DFT results

InGaZnO4 (amorphous, low density, 5.24 g/cm³), O atom (bonded to 1 In and 2 Ga; 3.70 Å from the defect) at an O vacancy (charge +2; the missing O was bonded to 2 In and 1 Zn; nearest metals In at 2.0 Å, In at 2.1 Å, Zn at 2.3 Å, Ga at 3.1 Å and Zn at 3.2 Å)
functional: r2SCAN
remark: such values missed their lab check; a learned potential made the glass; includes a lasting rearrangement of the glass
quadrupole coupling C_Q of ¹⁷O: 3.51 MHz
field-gradient asymmetry η: 0.15